{"compound": "H⁺ bonded to N at the 180° (11-20) domain wall in wurtzite AlN", "system": "armchair-type IDB, defect with net charge +1e, defect coverage of one per 107 Å², planar wall displacement", "method": "r2SCAN on r2SCAN+rVV10 geometries", "remark": "not checked against measurements; the defect partly reverses its neighbours; uncorrected for its images' field, which can attract the wall", "Ea for the wall step through the defect, easier direction [eV]": 2.307, "energy barrier for the DW to step through the point defect, hard direction of motion [eV]": 2.307, "overall activation energy for the domain wall to cross the defect, easier direction [eV]": 2.499, "highest overall energy barrier for domain-wall motion past the defect in the harder direction [eV]": 2.500}
{"compound": "oxygen vacancy point defect sitting on the 180° wall between ferroelectric domains, wall plane (100), in the tetragonal phase of PbTiO3", "system": "biaxially clamped to SrTiO3 along a and b, defect charge state +2, located at (0.5, 0.5, 0) of the paraelectric parent cell, periodic wall area 145 Å² per defect, wall moved without bending", "method": "PBEsol on r2SCAN+rVV10 geometries", "remark": "not checked against measurements; uncorrected for its images' field, which can attract the wall", "Ea for the wall step through the defect, easier direction [eV]": 0.477, "energy barrier for the DW to step through the point defect, hard direction of motion [eV]": 0.477, "overall activation energy for the domain wall to cross the defect, easier direction [eV]": 1.051, "highest overall energy barrier for domain-wall motion past the defect in the harder direction [eV]": 1.052}